Simulation summary

Formula	Case	Functional	Remark	Result
MgAl₂O₄ spinel	Mo_{Al} defect	r²SCAN with HSE06 band edges	less sure for a partly filled d or f shell; the host's gap may be too narrow	trap level Et − Ev (2+/+) 2.23 eV; trap depth Ec − Et (2+/+) 4.95 eV; trap level Et − Ev (+/0) 3.38 eV; trap depth Ec − Et (+/0) 3.81 eV; trap level Et − Ev (0/-) 6.56 eV; trap depth Ec − Et (0/-) 0.62 eV
AlH(N(CH₃)₂) on the Al-termination of RuAl(100)	-	optB88-vdW//rev-vdW-DF2	the same calculation in rev-vdW-DF2 missed its lab check	ΔEf [Al(s), CH₄(g), NH₃(g), H₂(g) reference] 0.17 eV
the reaction AlH(CH3)* → AlH* + CH3* on Al/Ir-terminated IrAl(110)	-	harmonic transition-state theory on RPBE//rev-vdW-DF2	the barrier may be far too high, as the path may not begin at the reactant's lowest pose; an earlier saddle may be higher	log10 of the reverse rate coefficient in s⁻¹ per surface site at 300 °C, for unit coverages of the reacting species 6.0
SbHCl⁻ formation by electron attachment to gas-phase SbH₂Cl with loss of a neutral hydrogen atom	-	CCSD(T)//ωB97X-D3(BJ)	not checked against measurements	thermochemical threshold at 0 K 1.04 eV
amorphous InGaZnO_x (In/Ga/Zn molar ratio 3/1/2)	Zn atom (neighbours O at 1.92, 1.97, 2.00 and 2.05 Å; H at 1.73 Å; nearest metal In at 2.93 Å; 1.73 Å from the defect) at interstitial H (charge 0; as H on metal; nearest metals Zn at 1.7 Å, In at 1.9 Å, In at 2.8 Å, Zn at 2.9 Å and Zn at 3.0 Å)	DFT (r2SCAN)	a learned potential made the glass; the structure isn't a minimum in HSE06; the isotropic part lacks core polarization; this form is never the stable one in HSE06	zinc-67 isotropic hyperfine constant -52.9 MHz; smallest-magnitude ⁶⁷Zn A-tensor principal component -36.1 MHz; zinc-67 principal hyperfine parameter A of intermediate magnitude -55.0 MHz; ⁶⁷Zn HFC tensor principal value of greatest magnitude -67.6 MHz
amorphous Si4O5N2	reaction Si-N + NH3 → Si-NH2 + H-N of one molecule with one Si-N bond, at one 1.81 Å bond picked for a low transition state, with the attacked Si bonded to 2 O and 2 N, and the leaving N to 3 Si at angles of 86° and 150° to the bond	transition-state theory on r²SCAN+rVV10	not checked against measurements; a learned potential made the glass; other bonds change too; includes the molecule's move from another atom, where it may react more easily; no tunnelling or back reaction	log10(A/s⁻¹) at 25 °C (ZPE term included in A) 13.3; log10(k/s⁻¹) at 400 °C, with the molecule already next to the bond 4.6; log10(A/s⁻¹) at 400 °C (ZPE term included in A) 12.9; log10(k/s⁻¹) at 900 °C, with the molecule already next to the bond 8.0; log10(A/s⁻¹) at 900 °C (ZPE term included in A) 12.7
reaction TeF₃⁺(g) → TeF₂(g) + F⁺(g)	-	ωB97M-V//ωB97X-D3(BJ)	not checked against measurements	D(0 K) 12.16 eV
gas-phase dissociative electron attachment e⁻ + Ge(CH2Ph)Cl3 → GeCl3⁻ + CH2Ph	-	PBE0-D3(BJ)//ωB97X-D3(BJ)	not checked against measurements	thermochemical threshold at 0 K -1.00 eV
reaction CuO(Cp)* → Cu(Cp)* + O* on Cu(111)	-	harmonic transition-state theory on rev-vdW-DF2	this method missed its lab check on barriers; the saddle has no imaginary mode on a rigid slab	log10 of the forward rate constant in s⁻¹ at 200 °C 9.0; log10 of the forward rate constant in s⁻¹ at 300 °C 9.6; log10 of the forward rate constant in s⁻¹ at 400 °C 10.0; log10 of the reverse rate coefficient in s⁻¹ per surface site at 300 °C, for unit coverages of the reacting species 10.4
the aqueous cleavage of the In-N bond of In(OH)F(H2O)-NHIn(OH)2(H2O) (a cluster model of InN) by OH⁻	3 further explicit waters, etchant at 1 mol/L, hydrolysis	ωB97M-V/SMD//B3LYP-D4	this method missed its lab check; the metal has fewer neighbors than in many solids, so may react far more easily than its film; the metal may hold too few waters; ωB97M-V's barriers on metals are below measured ones; forms with a further bridge, which can be much lower, were left out	gas-phase electronic energy component of the Gibbs free energy of activation at 25 °C 63.1 kJ/mol; continuum solvation component of the Gibbs free energy barrier at 25 °C 2.5 kJ/mol; zero-point component ΔE_ZPE of the Gibbs activation energy at 25 °C -6.2 kJ/mol; thermal correction to ΔH‡ at 25 °C (ZPE not included) -1.2 kJ/mol; entropic contribution (−TΔS‡) to the Gibbs free energy of activation at 25 °C 2.1 kJ/mol
Al₀.₆₇Sc₀.₃₃N (wurtzite), La content 8.33% of cation sites	(0001) film at +3% biaxial strain, one quasi-random Al28Sc16La4N48 cell	r²SCAN+rVV10	-	cell volume divided by the number of cation sites 24.98 Å3; ratio of the c to the a lattice parameter 1.431; average internal structural parameter u 0.4145; half the trace of the in-plane stress tensor (tensile positive) 6.5 GPa
Al(C2H5)F2 adsorbed on Al-terminated γ-TiAl(110)	-	rev-vdW-DF2	this method missed its lab check	ΔE_ads (negative for stable adsorption) -1.97 eV; ΔEf [Al(s), CH₄(g), HF(g), H₂(g) reference] -3.22 eV
polar Pca2₁ Hf₀.₅Zr₀.₅O₂ containing Ga on 6.25% of cation sites together with compensating O-site vacancies on 1.56% of O sites	(001) film at 0% biaxial strain, one quasi-random Hf15Zr15Ga2O63 cell	DFT (r2SCAN)	not checked against measurements	unit-cell parameter a 5.264 Å; lattice constant b 5.038 Å; c 5.074 Å
the gas-phase reaction Al(OEt)3 + HF → AlF(OEt)2 + EtOH	-	CCSD(T)//PBE0-D3(BJ)	not checked against measurements	reaction enthalpy at 298 K -45.6 kJ/mol
HfF₄(100) facet	reaction HfCl* + F* + SiCl4(g) → HfCl2* + SiFCl3(g) at a top Hf atom (originally bonded to 6 F), 1.52 nm² cell	r²SCAN+rVV10	not checked against measurements; a state may be metastable	ΔE_rxn for the ligand-uptake step -0.18 eV
4-cation-layer unsupported (101) slab of anatase TiO₂ (space group I41/amd)	2×1 cell, with 2 × (O replaced by NH) on each face per 39 Å² cell	r²SCAN on r²SCAN+rVV10 geometries	not checked against measurements; these methods wrongly put other TiO2 phases below rutile	energy relative to the bulk rutile (P42/mnm) phase and free NH3 and H2O at 0 K 395.5 meV per cation; energy of the bulk counterpart above bulk rutile (P42/mnm) -42.5 meV per cation